According to RPBE, Ni in place of an interfacial Al atom in the Al3Sc(111)/Ti(0001) coincidence cell (area per solute 0.87 nm², surface cell ratio 1:4, relative rotation 0°, residual Ti strain -1.6% / -1.6%) (remark: the same calculation in r2SCAN missed its lab check; an idealized interface, with no sites tried inside the Ti; the conductor would break within itself first) has a Rice-Wang change in work of separation per solute atom, solute on the Al3Sc fracture surface (negative if embrittling) of 0.24 eV.

At the LAK on r2SCAN geometries level, a Zn atom (bonded to 4 O; 3.20 Å from the defect) at interstitial H (charge +1; as a hydroxyl; nearest metals Zn at 2.3 Å, Ga at 2.6 Å, Ga at 2.7 Å, In at 2.9 Å and Zn at 2.9 Å) in a-In–Ga–Zn–O with cation ratio In:Ga:Zn = 1:1:4 (remark: such values missed their lab check; a learned potential made the glass) shows a ⁶⁷Zn quadrupole coupling constant (C_Q) of -13.8 MHz.

According to HSE06 hybrid DFT, Tc on Ga's site in InGaZnO4 (P2/m) (Ga and Zn ordered in rows, charge 0, spin 2, about Cs symmetry, nucleus: Tc with 5 O at 2.00 to 2.20 Å, part of the defect and with the most spin) (remark: transition-metal guests' couplings missed their lab check; the orbital term is left out, and may be large) has a ⁹⁹Tc hyperfine A-tensor eigenvalue with the smallest absolute value of -190 MHz, a ⁹⁹Tc HFC tensor principal component (intermediate in magnitude) of -228 MHz, a ⁹⁹Tc hyperfine A-tensor eigenvalue with the largest absolute value of -293 MHz and a core-electron part of the hyperfine constant A_iso(⁹⁹Tc) of -72.9 MHz.

According to HSE06 hybrid DFT, monoclinic (P21/c) HfO2 with C on 3.12% of the anion sites and compensating vacancies on 3.12% of the O sites (stress-free, Hf32C2O60 cell) (remark: not checked against measurements) has a calculated band gap (counting any defect levels) of 3.70 eV.